Calculated properties

r2SCAN+rVV10 on rescaled r2SCAN geometries predicts that He_i diffusion in AlMo3 (Pm-3n) (remark: not checked against measurements) has a migration barrier for 3D diffusion without ZPE correction of 0.22 eV and a migration energy Em for three-dimensional diffusion including r2SCAN ZPE of 0.21 eV.
r2SCAN molecular dynamics gives one impact of a neutral 5 eV O atom on restructured model of amorphous Si3N4 containing NH2 and NH (θ = 0° from the surface normal, impact parameter b = 1.12 Å (N, depth 4.2 Å) and 0.41 Å (Si, depth 5.2 Å), T_slab = 0 K, depth = 0 at the topmost host atom, negative above) (remark: one trajectory, not a mean; a learned potential made the glass) a projectile nearest-neighbour distance after 266.9 fs of 1.47 Å.
r2SCAN+rVV10 gives a single Mg adatom at a close-packed step of Ta(110) (remark: this method missed its lab check on metal adatoms; the slab's magnetism may be an artefact) an adatom binding energy at the foot of the step, relative to the free atom (negative if bound) of -2.727 eV.
harmonic transition-state theory on RPBE//rev-vdW-DF2 gives HfF4* → HfF3* + F* on Si-terminated HfSi(210) (b < c < a) a log10 k_fwd (s⁻¹) at 200 °C of 8.5, a log10 k_fwd (s⁻¹) at 300 °C of 9.3, a log10 k_fwd (s⁻¹) at 400 °C of 10.0, a log10 of the reverse rate constant in s⁻¹ at 300 °C, per site at unit coverages of 9.8 and a log10 of the reactive sticking probability at 300 °C of -0.1.
HSE06 on r2SCAN geometries gives an In atom (bonded to 5 O; to 6 O without the defect; 2.45 Å from the defect) at an O vacancy (charge +2; the missing O was bonded to 4 In; nearest metals In at 2.2 Å, In at 2.4 Å, In at 2.5 Å, In at 2.8 Å and Zn at 3.3 Å) in a-InGaZnO (In:Ga:Zn = 3:1:1) (remark: such values missed their lab check, which had only other elements; a learned potential made the glass; includes a lasting rearrangement of the glass) an indium-115 quadrupolar coupling C_Q of -240 MHz.
RPBE gives Nb_2/θ-TaN(0001) with 1 ML NH occupying the next N sites (minimum-energy configuration found, non-reacted with the surface) (remark: the same calculation in r2SCAN+rVV10 missed its lab check; rests on an intact structure that is metastable against reacting with the surface; an idealized termination) an energy gain per atom on clustering of isolated adatoms (positive if clustering is favourable) of -0.25 eV, an E_detach (one atom to an isolated adatom) of -0.49 eV, a formation energy per atom with respect to bulk metal of 2.22 eV and an Eb/n relative to isolated gas-phase atoms (positive = bound) of 4.16 eV.
HSE06 predicts that F on O's site next to La on Zr's site in HfZrO4 (Pc) (polar orthorhombic phase, Hf and Zr in alternate (001) planes, charge -1, spin 1/2, on the O site with 1 Hf and 2 Zr at a mean 2.11 Å, about C1 symmetry) (remark: this charge is never the stable one) has a sum of F atomic spin populations of 0.02 electrons, a sum of Hf atomic spin populations of 0.10 electrons, a sum of La atomic spin populations of 0.00 electrons, a sum of O atomic spin populations of 0.28 electrons and a sum of Zr atomic spin populations of 0.60 electrons.
r2SCAN+rVV10 gives initially bare Cu(100), after adsorbing 1.0 S per nm² (1.01 nm² cell) (remark: this method missed its lab check on level shifts) an electron work function of 4.79 eV and a change in work function from the unmodified surface of 0.19 eV.
r2SCAN+rVV10 predicts that the reaction Si4H10(g) → Si2H5* + Si2H5* (dissociative adsorption) at the two atoms of one dimer (bare Si and bare Si) on otherwise hydrogen-covered silicon (001)-(2×1) surface (periodic surface cell, 2.36 nm²) (remark: this method missed its lab check on barriers; a lower path may exist) has an activation barrier relative to the adsorbed state of 0.58 eV, a transition-state energy relative to the separated reactants of -0.16 eV, a reverse activation barrier Ea(rev) of 2.65 eV and a ΔE‡_overall, largest rise from any state to a subsequent one of 0.58 eV.
LAK on r2SCAN geometries gives an O atom (bonded to 3 In and 1 Zn; 3.39 Å from the defect) at an O vacancy holding one H (charge -1; as H on metal; the missing O was bonded to 1 In, 1 Ga and 2 Zn; nearest metals Ga at 1.5 Å, Zn at 1.9 Å, In at 2.0 Å, Zn at 2.7 Å and Zn at 2.8 Å) in amorphous In-Ga-Zn oxide (In:Ga:Zn = 5:1:6) (remark: such values missed their lab check; a learned potential made the glass; it may ionize in a larger cell; metals trap two of the electrons, and in HSE06 such forms are almost never as stable as charge +1) a NQCC C_Q for ¹⁷O of 2.51 MHz.
r2SCAN+rVV10//rev-vdW-DF2 predicts that the surface reaction Ir(acac)(CO)2* → Ir(CH3C(O)CC(CH3)O)(CO)2* + H* on the Ir(211) surface carrying 7.7 preadsorbed CO per square nanometre (1.82 nm² cell, acac: acetylacetonate) (remark: the same calculation in rev-vdW-DF2 missed its lab check on clean surfaces' barriers; an adsorbed state may be short-lived; it may split as it lands; the barrier may be far too high, as the path may not begin at the reactant's lowest pose) has an activation energy from the adsorbed reactant of 0.77 eV.
LAK on r2SCAN geometries predicts that an O atom (bonded to 3 In at 2.08 to 2.12 Å) in amorphous In-Ga oxide (In:Ga = 3:1) (defect-free, quenched sample 5) (remark: such values missed their lab check; a learned potential made the glass) has a NQCC C_Q for ¹⁷O of 3.77 MHz.
HSE06 predicts that Zn at an interstitial site (Zn_i) in bixbyite Sc2O3 (ground-state configuration along the migration path) (remark: not checked against measurements) has a ΔV_rel (q = +2, EF = EV) of 7.0 Å3 and a relaxation volume for q = +2, EF at the CBM of 9.6 Å3.
HSE06 gives the complex formed by La on the Zr site and Y on the Zr site (LaZr–YZr) in zircon-type ZrSiO4 (charge 0, spin 1, about C1 symmetry, nucleus: O with 1 Si at 1.65 Å and 2 Zr at 2.18 to 2.30 Å, 2.27 Å from the atom with the most spin) (remark: the defect's images may have set the spin's place) a smallest-magnitude principal value of the ¹⁷O hyperfine tensor of -0.22 MHz, a ¹⁷O HFC principal value Aii (second largest in magnitude) of 0.46 MHz, a ¹⁷O HFC principal value Aii (greatest in magnitude) of -76.5 MHz and an A_iso^core(¹⁷O) of 21.5 MHz.
HSE06 on r2SCAN geometries predicts that an O atom (bonded to 2 In and 2 Ga; 2.32 Å from the defect) at an O vacancy (charge +2; the missing O was bonded to 3 In; nearest metals In at 2.3 Å, In at 2.6 Å, Ga at 2.9 Å, In at 3.3 Å and Ga at 3.4 Å) in indium gallium oxide (amorphous, 2 In per 1 Ga) (remark: such values missed their lab check; a learned potential made the glass) has a NQCC C_Q for ¹⁷O of 3.22 MHz.
r2SCAN gives H interstitial in amorphous In-Ga-Mg-O (In:Ga:Mg = 1:1:1) (remark: a learned potential made the glass; not checked against measurements) a SD over sites of the lowest one-hop proton transfer barrier to another O, charge state +1 of 0.29 eV.
r2SCAN gives dissolved Pd in W2C (P-31m) (rich limits set by the pure elements or spontaneous vacancies, ignoring other compounds) (remark: this method missed its lab check) a W-rich equilibrium activation enthalpy of diffusion via V_W, with its most stable site as the zero of energy of 4.18 eV and an activation energy for W-vacancy-mediated diffusion at equilibrium under C-rich conditions, referenced to the most stable site of 4.14 eV.
r2SCAN ΔSCF predicts that Mg on In's site next to Si on In's site in zinc-blende InP (F-43m) (charge 0, atom: Mg with 4 P at 2.49 to 2.58 Å, part of the defect) (remark: such values missed their lab check, which had only other elements; one k-point can split like atoms by about 0.3 eV; the frozen core may make Mg's shifts 10 to 20% too large) has a Mg 2p core-level binding energy shift relative to substitutional Mg on the In site in charge state -1 of 0.39 eV, an initial-state component of the Mg 2p XPS chemical shift, referenced to magnesium substituting for indium in the -1 charge state of 0.39 eV and a core-hole screening contribution to the Mg 2p binding-energy shift with respect to substitutional Mg_In with charge -1 of 0.00 eV.
TASK on r2SCAN geometries predicts that Pmc21 MgZnO2 doped with 2.6×10^21 cm^-3 In on Mg sites (12.5% substitution) (atomically ordered alloy, neutral dopants on a regular lattice, r2SCAN cell of the dopant-free crystal, SOC off) (remark: the same calculation in HSE06 missed its lab check; the Fermi level is uncertain) has an EF − E_VBM of 4.344 eV and an absorption-edge blueshift of 0.592 eV.
HSE06-D3(BJ)//r2SCAN+rVV10 predicts that the etch step (*Ge)(*GeH)2Ge• + SF4(g) → (*Ge)(*GeH)2GeF + SF3(g) (the dangling bond taking F from SF4) on Ge(110) surface with each topmost Ge atom bonded to one H atom (supercell cross-section 1.36 nm²) (remark: not checked against measurements; its electronic state is in doubt) has an energy of reaction from infinitely separated reactants to surface-bound products prior to desorption of -1.01 eV.
ωB97M-V/SMD//B3LYP-D4 with no outer waters gives the aqueous equilibrium [Ce(H2O)9]⁴⁺ + NO3⁻ ⇌ [Ce(NO3)(H2O)8]³⁺ + H2O (ligand, in any protonation state: nitrate) (remark: this method missed its lab check; the method's mean absolute error on like measurements is 9.3 log units) a log10 of the complex formation constant at 25 °C of 2.6 and a standard free energy of reaction (ΔG°_r, 25 °C) of -14.6 kJ mol⁻¹.
PBEsol predicts that the band of the in-plane vibration of H bonded to three Mo (the lower in wavenumber of 2 such; one mode per cell) at the reacting site before the step OMe* + H* → MeOH (earlier: MeOH dissociates at a bond to H) on adsorbate-free Mo(110) (supercell cross-section 1.1 nm²) (remark: such values missed their lab check in r2SCAN+rVV10) has a harmonic vibrational wavenumber ν̃ of 831 cm⁻¹.
PBEsol predicts that Y,F-codoped monoclinic Hf0.5Zr0.5O2 (P21/c) with Y on 3.12% of cation sites and F on 1.56% of anion sites (0 GPa, Zr16Hf15YO63F quasirandom supercell, single configuration) (remark: not checked against measurements) has a smallest pseudocubic lattice constant of 5.126 Å, a middle pseudocubic lattice parameter of 5.199 Å and a pseudocubic long-axis length of 5.294 Å.
HSE06 on r2SCAN+rVV10 geometries predicts that a slab model of the tetragonal HfO2 (112) surface (P42/nmc, free-standing, 7 cation layers) (bare slab, Miller indices for a 3.6 × 3.6 × 5.2 Å cell) (remark: not checked against measurements) has a surface energy per unit area (mean of both faces) of 1.51 J m-2 and an absolute electrostatic potential energy difference between the vacuum regions on either side of the slab of 0.00 eV.